DFT results

* Ta6C5 in C2/m, interstitial He: r2SCAN meta-GGA ΔM_tot of the cell on adding one He atom 0.00 μ_B
* Lu2Sn2O7 in Fd-3m: r2SCAN meta-GGA D_calc 8.47 g cm⁻³, formation energy with respect to competing phases -27 meV/atom, cohesive energy 5.94 eV per atom
* tetragonal Cu₂MgGeTe₄ in I-42m: r2SCAN+rVV10 compression modulus 53 GPa
* tetragonal Ti₆PdZn in P4mm: r2SCAN+rVV10 net magnetic moment μ 0.0 μB/atom
* monoclinic Sc₇RhO₁₂ in C2/c: HSE06 hybrid DFT formation energy -3.4 eV per atom
* monoclinic Ta₁₂Sn₆N₅ in C2/m, without spin polarization: r2SCAN meta-GGA formation energy -0.5 eV per atom
* orthorhombic CsAg₂VSe₃S in Ama2, elements: metals: r2SCAN meta-GGA minimum site-exchange energy of two unlike atoms 1.39 eV
* triclinic CuScNb₇TcO₂₁(001) in P1: r2SCAN meta-GGA (remark: may be polar) surface energy γ 1.1 J m⁻²